r²SCAN on HSE06 geometries run on zinc-blende boron nitride, defect pair of substitutional beryllium on the boron site and the hydrogen interstitial, charge -1, spin 1/2, about C3v symmetry (remark: this charge is never the stable one) finished: total spin-up minus spin-down population of the B atoms = 0.14 electrons, total spin-up minus spin-down population of the Be atoms = 0.01 electrons, total spin-up minus spin-down population of the H atoms = 0.47 electrons, total spin-up minus spin-down population of the N atoms = 0.39 electrons